According to r2SCAN+rVV10, non-crystalline Si-Na-Al-O (cation ratio Si:Na:Al = 71:19:10) (remark: a learned potential made the glass; the cells have voids) has a specific heat capacity in the harmonic approximation at 500 K of 0.992 J/g·K and a specific heat capacity in the harmonic approximation at 600 K of 1.05 J/g·K.
At the r2SCAN+rVV10 level, amorphous As5Te50Se45 (remark: a learned potential made the glass) shows a specific heat capacity in the harmonic approximation at 500 K of 0.239 J/g·K and a specific heat capacity in the harmonic approximation at 600 K of 0.240 J/g·K.
According to r2SCAN+rVV10, non-crystalline Ta-Pb-O (cation ratio Ta:Pb = 58:42) (remark: a learned potential made the glass) has a mass density of 8.11 g cm⁻³.
At the r2SCAN+rVV10 level, amorphous Zn70Zr30 oxide (remark: a learned potential made the glass; this method failed its lab check; its conductivities tend to be low) shows a thermal conductivity at 100 K from Allen-Feldman theory of 0.497 W/mK, a thermal conductivity at 150 K from Allen-Feldman theory of 0.661 W/mK, a thermal conductivity at 200 K from Allen-Feldman theory of 0.771 W/mK, a thermal conductivity at 250 K from Allen-Feldman theory of 0.845 W/mK, a thermal conductivity at 400 K from Allen-Feldman theory of 0.956 W/mK and a thermal conductivity at 500 K from Allen-Feldman theory of 0.989 W/mK.
At the r2SCAN+rVV10 level, non-crystalline germanium-tellurium-selenium (49 at.% Ge, 32 at.% Te and 19 at.% Se) (remark: a learned potential made the glass; its conductivities tend to be high) shows a minimum thermal conductivity at room temperature (Cahill-Pohl model) of 0.33 W/mK, a high-temperature amorphous limit of thermal conductivity (Cahill–Pohl) of 0.33 W/mK, a longitudinal elastic wave speed of 2.65 km s⁻¹ and a transverse sound velocity v_t of 1.47 km s⁻¹.
At the r2SCAN level, amorphous In88W12 oxide (remark: a learned potential made the glass) shows a static dielectric constant of 17.652.
At the r2SCAN+rVV10 level, amorphous La52Nb48 oxide (remark: a learned potential made the glass) shows a specific heat capacity in the harmonic approximation at 100 K of 0.183 J/g·K, a specific heat capacity in the harmonic approximation at 150 K of 0.262 J/g·K, a specific heat capacity in the harmonic approximation at 200 K of 0.320 J/g·K, a specific heat capacity in the harmonic approximation at 250 K of 0.362 J/g·K, a specific heat capacity in the harmonic approximation at room temperature of 0.392 J/g·K and a specific heat capacity in the harmonic approximation at 400 K of 0.431 J/g·K.
According to r2SCAN+rVV10, non-crystalline arsenic-antimony-tellurium (34 at.% As, 8 at.% Sb and 58 at.% Te) (remark: a learned potential made the glass; its conductivities tend to be high) has a minimum thermal conductivity at room temperature (Cahill-Pohl model) of 0.25 W/mK, a high-temperature amorphous limit of thermal conductivity (Cahill–Pohl) of 0.26 W/mK, a longitudinal elastic wave speed of 2.27 km s⁻¹ and a transverse sound velocity v_t of 1.21 km s⁻¹.
According to r2SCAN+rVV10, non-crystalline germanium-arsenic-selenium (21 at.% Ge, 9 at.% As and 70 at.% Se) (remark: a learned potential made the glass) has a high-frequency dielectric constant ε_∞ of 6.43 and a static dielectric constant of 8.89.
According to r2SCAN+rVV10, amorphous As5Se63Te32 (remark: a learned potential made the glass; this method failed its lab check; its conductivities tend to be low) has a thermal conductivity at 100 K from Allen-Feldman theory of 0.133 W/mK, a thermal conductivity at 150 K from Allen-Feldman theory of 0.138 W/mK, a thermal conductivity at 200 K from Allen-Feldman theory of 0.140 W/mK, a thermal conductivity at 250 K from Allen-Feldman theory of 0.141 W/mK, a thermal conductivity at 400 K from Allen-Feldman theory of 0.142 W/mK and a thermal conductivity at 500 K from Allen-Feldman theory of 0.142 W/mK.
According to r2SCAN+rVV10, non-crystalline Hf-Al-Ta-O (cation ratio Hf:Al:Ta = 51:29:20) (remark: a learned potential made the glass; this method failed its lab check; its conductivities tend to be low) has an AF thermal conductivity at room temperature of 0.769 W/mK and a thermal diffusivity κ/(ρc) at room temperature of 0.319 mm²/s.
At the r2SCAN level, amorphous Sn69Zn12Ga10Al9 oxide (remark: a learned potential made the glass) shows a static dielectric constant of 13.598.